According to r2SCAN+rVV10 with HSE06 band edges, a vacant Mg site in spinel Y2MgSe4 has a double acceptor level (−/2−) above E_v of 0.56 eV and a double acceptor level (−/2−) below E_c of 1.60 eV. According to r2SCAN+rVV10 with HSE06 band edges, Cr at the Si position in orthorhombic silicon(IV) selenide in Ibam (remark: further charges may be stable) has a donor level (+/0) above E_v of 0.31 eV, a donor level (+/0) below E_c of 2.31 eV, an acceptor level (0/−) above E_v of 1.19 eV and an acceptor level (0/−) below E_c of 1.43 eV. At the HSE06 level, As at the S position in orthorhombic AgAlP2S6 in Fdd2 (site multiplicity 16, Wyckoff letter b, coordinates 0.01, 0.28, 0.84) shows a donor level (+/0) above E_v of 0.48 eV, a donor level (+/0) below E_c of 2.68 eV, an acceptor level (0/−) above E_v of 1.49 eV and an acceptor level (0/−) below E_c of 1.67 eV. At the DD-RSH-CAM level, H at an interstitial site in orthorhombic magnesium cadmium sulfide (Mg2CdS3) in Fdd2 shows a transition level (+/−) above E_v of 3.05 eV and a transition level (+/−) below E_c of 1.42 eV. At the r2SCAN+rVV10 with HSE06 band edges level, H at an interstitial site in orthorhombic Pd(IO3)2 (palladium(II) iodate) in Pbca shows a transition level (+/−) above E_v of 1.91 eV and a transition level (+/−) below E_c of 0.94 eV. At the DD-RSH-CAM level, F at the Se position in monoclinic Cu2CdSiTeSe3 in Cm (site multiplicity 4, Wyckoff letter b, coordinates 0.36, 0.28, 0.22) shows a donor level (+/0) above E_v of 1.77 eV and a donor level (+/0) below E_c of 0.01 eV. According to HSE06, C at the P position in rhombohedral CdGaPS in R3m has an acceptor level (0/−) above E_v of 0.06 eV and an acceptor level (0/−) below E_c of 2.07 eV. At the r2SCAN with HSE06 band edges level, H at an interstitial site in pseudocubic Si3P4 in P-43m shows a donor level (+/0) above E_v of 0.97 eV and a donor level (+/0) below E_c of 0.04 eV. According to HSE06, Mg on Zn's site next to W on In's site in InGaZnO4 in P2/m (an ordered alloy) (remark: Mg_Zn–W_In(+3) may not be converged) has a triple donor level (3+/2+) above E_v of 2.05 eV and a triple donor level (3+/2+) below E_c of 0.93 eV. At the r2SCAN+rVV10 with HSE06 band edges level, Te at the Sb position in orthorhombic SbAsSe3 in Pnma shows a transition level (+/−) above E_v of 0.64 eV and a transition level (+/−) below E_c of 0.30 eV. At the r2SCAN+rVV10 with HSE06 band edges level, a vacant La site in orthorhombic BaLaAuTeSe2 in Cmcm (remark: further charges may be stable) shows a transition level (+/3−) above E_v of 0.31 eV and a transition level (+/3−) below E_c of 1.45 eV. At the r2SCAN+rVV10 with HSE06 band edges level, Mg at the In position in monoclinic barium indium phosphide (Ba3In2P4) in C2/c shows a transition level (+/−) above E_v of 0.15 eV and a transition level (+/−) below E_c of 1.67 eV.